Compound, Space group, System, Method, Spin population summed over all Ga atoms [electrons], Spin population summed over all In atoms [electrons], Spin population summed over all Mn atoms [electrons], Spin population summed over all O atoms [electrons], Spin population summed over all Zn atoms [electrons]
InGaZnO4, P2/m, "Mn on Ga's site, Ga and Zn ordered in rows, charge +2, spin 1, about Cs symmetry", r²SCAN on HSE06 geometries, 0.01, 0.01, 1.89, 0.10, -0.01